Calculated properties

Within DFT (r2SCAN), TaNbCAs (space group #187) is found to have a Fermi-level DOS projected onto Ta 5d orbitals (per eV per Ta atom) of 0.44, a Fermi-level DOS projected onto Nb 4d orbitals (per eV per Nb atom) of 0.53, a Fermi-level DOS projected onto C 2p orbitals (per eV per C atom) of 0.076, a Fermi-level DOS projected onto As 4s orbitals (per eV per As atom) of 0.014 and a Fermi-level DOS projected onto As 4p orbitals (per eV per As atom) of 0.15.
Y2Pd4GaGe3 (space group P-4m2) was studied in DFT (r2SCAN), where its interband part of Im ε(ω) at a photon energy of 0.5 eV equals 72, its interband part of Im ε(ω) at a photon energy of 0.75 eV equals 39, its interband part of Im ε(ω) at a photon energy of 1 eV equals 28, its interband part of Im ε(ω) at a photon energy of 1.25 eV equals 20, its interband part of Im ε(ω) at a photon energy of 1.5 eV equals 14 and its interband part of Im ε(ω) at a photon energy of 2 eV equals 13.
Within r²SCAN+rVV10, Cs2Rb3CuSb2 (space group R-3m) is found to have an energy offset between the first and second valence bands of 0.00 eV.
YNi₂ (space group #191) was studied in r²SCAN+SOC, where its mL(Ni) with spins along the c direction equals 0.035 μB and its orbital moment μL of Ni for spins parallel to the a axis equals 0.017 μB.